First-principles data

Formula & Space group & System & Functional & Result \\
\hline
rock-salt sodium fluoride & - & - & r2SCAN+D4 & highest Γ-point phonon frequency of the simulation cell 300.8 cm-1 \\
IrRhAl2 & P4/mmm & neutral Al-on-Rh antisite, 32-atom cell, from the pure elements & DFT-r2SCAN & ΔEf 2.80 eV \\
tetragonal yttrium monoselenide (YSe) & I4/mmm, #139 & I_Se defect, biaxial ε∥ = -2.4% on (001), doping level 1/16 & DFT-PBEsol & unit-cell parameter a 3.928 Å; c 5.748 Å; mean dopant-site bond length (CN = 6) 2.963 Å; per-atom volume change ΔV/V0 0.514 % \\
Fe3Co3NiPd2 & P31m & - & DFT-PBEsol & formation energy 0.09 eV atom⁻¹ \\